Calculated properties

DFT-HSE06 predicts that tetragonal Sc4TiN4 (100) (I4/m, tetragonal) (10.4 Å slab) (remark: doubtful: it includes the strain energy of another functional's geometry) has a surface energy γ of 1.92 J/m^2.
DFT-HSE06 predicts that tetragonal Sc2O (I41/amd, tetragonal) has a DOS within ~0.2 eV of E_F of 0.311 states/eV per atom.